Calculated properties

According to r²SCAN+U, Mn(SO₄)F (C2/c) (remark: has imaginary modes; without LO-TO splitting) has a highest Γ-point phonon frequency of 1173 1/cm. At the r²SCAN+rVV10 level, MgWO₄ (C2/c) (remark: without LO-TO splitting) shows a highest Γ-point phonon frequency of 949 1/cm. Experimentally, MgWO4 (wolframite, P2/c) has a highest zone-centre phonon of 916.8 cm⁻¹ (highest Raman-active mode (Ag); infrared modes not listed, Raman spectroscopy). At the r2SCAN level, BaCu₂Ga (R-3m) (remark: without LO-TO splitting) shows a highest Γ-point phonon frequency of 216 1/cm. At the r2SCAN level, KGaH₄ (Pnma) (remark: without LO-TO splitting) shows a highest Γ-point phonon frequency of 1900 1/cm. According to r²SCAN+rVV10, K₂CaMgSb₂ (P-4m2) (remark: without LO-TO splitting) has a highest Γ-point phonon frequency of 230 1/cm. According to r2SCAN, Ba₂ZnF₆ (Cmce) (remark: without LO-TO splitting) has a highest Γ-point phonon frequency of 477 1/cm. According to r2SCAN, SrTi(BO₃)₂ (R-3) (remark: without LO-TO splitting) has a highest Γ-point phonon frequency of 1230 1/cm. According to r²SCAN+rVV10, BaYCuTeSe₂ (Cmcm) (remark: has imaginary modes; without LO-TO splitting) has a highest Γ-point phonon frequency of 202 1/cm.